First-principles data

PET-OMAD-S (machine-learned potential) predicts that TiTa2Ru3 (P4/mmm) (remark: without LO-TO splitting) has a highest zone-center phonon frequency of 277 cm⁻¹. BLYP predicts that Zn2CaP2 (P-3m1, trigonal) (-3% uniaxial strain along [0001], other dimensions held) has a hole mass (harmonic mean over directions) of 0.253 m_e, an energy relative to the unstrained cell of 7.130 meV/atom and a uniaxial stress, positive in tension of -3.727 GPa.